Crystal; Symmetry; System; Theory; Remark; Result
trigonal In₇GaSe₄S₄; #156; +3% biaxial strain in the (0001) plane, other dimensions held; rev-vdW-DF2; -; calculated minimum direct energy gap 0.251 eV
tetragonal PdPtAuZn; #139; -; PET-OMAD-S (machine-learned potential); -; average volume per atom 15 Å3/atom
rhombohedral Mg₂Cd₅Te₇; #160; -; HSE06; -; "a 4.622 angstrom; c-axis lattice parameter 79.09 angstrom; density ρ 5.119 g/cm3; nearest-neighbor distance averaged over all atoms 2.821 angstrom; minimum distance from Cd to its nearest neighbors 2.835 angstrom; longest Cd bond length in the first coordination shell 2.846 angstrom"
A15 columbium; -; -; PBEsol+DMFT; -; "maximum long-time d-shell magnetic moment in the paramagnetic phase 0.196 μB; maximum short-time (τ = 0) d-shell moment 1.762 μB; quasiparticle mass renormalization 1.135"
AlGaS2Se; Cmc21; +0.8% biaxial strain in the (010) plane; vdW-DF-cx; -; hole conductivity effective mass (directional harmonic mean) 0.835 m₀
monoclinic Cs₂Hg₂Br₂I₃Cl; #6; +0.8% uniaxial strain along [001]; GW (G0W0 from HSE06); -; calculated minimum direct energy gap 4.415 eV
monoclinic Ag₄Au₅Pd; #10; -; EAM (force field); -; minimum optical phonon frequency ω_min at the Γ point (imaginary modes negative) 49.31 1/cm
hexagonal Mg₄Pd₂GaAl; #174; -; PET-MAD-S 1.6 (machine-learned potential); -; bulk modulus B 80 GPa
monoclinic B₂S₂O₉; #5; at 1.5 GPa; PBEsol+D3(BJ); -; electron effective mass m* 0.85 m₀
Sc3PtZn2; P-3m1; -; PET-OMat-S (machine-learned potential); -; "single-crystal elastic constant C44 33.32 GPa; Poisson's ratio (Voigt–Reuss–Hill average) 0.315; longitudinal wave speed c_L in a polycrystal 4.582 km s⁻¹; speed of sound (shear waves, polycrystal) 2.379 km s⁻¹; Debye temperature (elastic) 300.2 K"
orthorhombic PbCdSn₂Te₄; #74; -; mBEEF; doubtful: it includes the strain energy of another functional's geometry; formation energy -0.3 eV per atom
cubic MnCr₄Al; #216; -; r²SCAN; -; total magnetic moment per atom 0.2 μB per atom